DFT results

Mn2CoO6, neutral missing oxygen atom (next to 1 Co and 2 Mn) in a sheet, 27-atom host supercell | hybrid DFT (HSE06) (remark: not the ground state) | net spin magnetic moment per cell: 21 Bohr magnetons | maximum spin magnetic moment on a single atom: 2.792 Bohr magnetons
BaSiF6 (No. 225), neutral missing fluorine atom, 32-atom host supercell | MS0 | net spin magnetic moment per cell: 1 Bohr magnetons | maximum spin magnetic moment on a single atom: 0.192 Bohr magnetons
CaPdO3 (No. 182), sodium substitutional on calcium, 1 in every 6 substituted | DFT (r2SCAN) | net spin magnetic moment per cell: 0.999 Bohr magnetons | maximum spin magnetic moment on a single atom: 0.060 Bohr magnetons
Sr8AuAs5 (No. 82), neutral antisite gold on the arsenic sublattice (site 1 of 2), 28-atom host supercell | TM (remark: doubtful: the moment doesn't fit the electron count, so bands are partly filled on this k-mesh) | net spin magnetic moment per cell: 1.417 Bohr magnetons | maximum spin magnetic moment on a single atom: 0.043 Bohr magnetons
ZrS3, chlorine substitutional on sulfur (3-fold site) in a sheet, with 8.33% chlorine | DFT (PBEsol) (remark: doubtful) | net spin magnetic moment per cell: 0.200 Bohr magnetons | maximum spin magnetic moment on a single atom: 0.068 Bohr magnetons
MoVS3Se (No. 156), tungsten substitutional on vanadium (next to 6 S), 1 in every 6 substituted | SCAN+rVV10 (remark: doubtful) | net spin magnetic moment per cell: 4.534 Bohr magnetons
KGaH (No. 12), barium substitutional on potassium, 1 in every 24 substituted | vdW-DF2 (remark: doubtful) | net spin magnetic moment per cell: 0.006 Bohr magnetons | maximum spin magnetic moment on a single atom: 0.000 Bohr magnetons
RbLiMoO4 (No. 9), lead substitutional on lithium, 1 in every 4 substituted | DFT (PBEsol) (remark: doubtful) | net spin magnetic moment per cell: 0.500 Bohr magnetons | maximum spin magnetic moment on a single atom: 0.086 Bohr magnetons
wolframite-type NiMoO4 (P2/c), Ca substituting for Mo, 25% Ca | DFT (r2SCAN) (remark: not the ground state) | net spin magnetic moment per cell: 4 Bohr magnetons | maximum spin magnetic moment on a single atom: 0.995 Bohr magnetons
Sr6ZrO8 (No. 225), phosphorus substitutional on oxygen (6-fold site), with 6.25% phosphorus | MVS | net spin magnetic moment per cell: 0.990 Bohr magnetons | maximum spin magnetic moment on a single atom: 0.325 Bohr magnetons
zinc-blende AlAs (No. 216), tin substitutional on aluminum, with 6.25% tin | DFT (r2SCAN) (remark: doubtful: the moment doesn't fit the electron count, so bands are partly filled on this k-mesh) | net spin magnetic moment per cell: 0.703 Bohr magnetons | maximum spin magnetic moment on a single atom: 0.104 Bohr magnetons
orthorhombic LaMnO3, neutral antisite manganese on the lanthanum sublattice, 40-atom host supercell | DFT (r2SCAN) | net spin magnetic moment per cell: 36 Bohr magnetons | maximum spin magnetic moment on a single atom: 4.296 Bohr magnetons
ordered La2S0.5Se2.5 (No. 71), neutral missing selenium atom (site 1 of 2), 30-atom host supercell | DFT (PBEsol) (remark: doubtful: the moment doesn't fit the electron count, so bands are partly filled on this k-mesh) | net spin magnetic moment per cell: 0.666 Bohr magnetons | maximum spin magnetic moment on a single atom: 0.049 Bohr magnetons
BaZnCO3F2 (No. 176), selenium substitutional on fluorine, 1 in every 12 substituted | DFT (PBEsol) | net spin magnetic moment per cell: 1 Bohr magnetons | maximum spin magnetic moment on a single atom: 0.492 Bohr magnetons
YFe2O4 (C2/m), neutral Fe interstitial, 28-atom cell | r2SCAN+rVV10 | net spin magnetic moment per cell: 4 Bohr magnetons | maximum spin magnetic moment on a single atom: 3.652 Bohr magnetons
BaLa2Te4 (No. 63), bismuth substitutional on tellurium (next to 2 Ba and 2 La), 1 in every 16 substituted | r2SCAN+D3(BJ)-ATM | net spin magnetic moment per cell: 1 Bohr magnetons | maximum spin magnetic moment on a single atom: 0.472 Bohr magnetons
half-Heusler TiPtGe (F-43m), Sc substituting for Ge, 1 in 8 | DFT (PBEsol) | net spin magnetic moment per cell: 0.998 Bohr magnetons | maximum spin magnetic moment on a single atom: 0.267 Bohr magnetons
MgCdGe2P4 (I-4), Ag substituting for Cd, 1 in 5 | DFT (r2SCAN) (remark: doubtful: the moment doesn't fit the electron count, so bands are partly filled on this k-mesh) | net spin magnetic moment per cell: 0.750 Bohr magnetons | maximum spin magnetic moment on a single atom: 0.099 Bohr magnetons
cubic perovskite SrSiO3, iridium substitutional on silicon, 1 in every 8 substituted | mBEEF | net spin magnetic moment per cell: 0.998 Bohr magnetons
YScIn2N4 (P4mm), Hg substituting for In (site 1 of 2), 1 in 8 | r2SCAN+rVV10 (remark: doubtful: the moment doesn't fit the electron count, so bands are partly filled on this k-mesh) | net spin magnetic moment per cell: 0.834 Bohr magnetons | maximum spin magnetic moment on a single atom: 0.160 Bohr magnetons
CaCrF5 (No. 15), lutetium substitutional on calcium, 1 in every 4 substituted | DFT (r2SCAN) | net spin magnetic moment per cell: 13 Bohr magnetons | maximum spin magnetic moment on a single atom: 2.801 Bohr magnetons
Li2O (No. 225), silicon substitutional on oxygen, 1 in every 16 substituted | PBEsol+SOC | net spin magnetic moment per cell: 1.997 Bohr magnetons | maximum spin magnetic moment on a single atom: 0.483 Bohr magnetons | largest magnitude of the atomic orbital moment μL: 0.049 Bohr magnetons
Sc2Se3 (No. 70), silicon substitutional on selenium (site 1 of 2), 1 in every 24 substituted | DFT (PBEsol) | net spin magnetic moment per cell: 1.939 Bohr magnetons | maximum spin magnetic moment on a single atom: 0.524 Bohr magnetons
KAs4O6Br (No. 191), tin substitutional on arsenic, 1 in every 12 substituted | DFT (r2SCAN) | net spin magnetic moment per cell: 1 Bohr magnetons | maximum spin magnetic moment on a single atom: 0.148 Bohr magnetons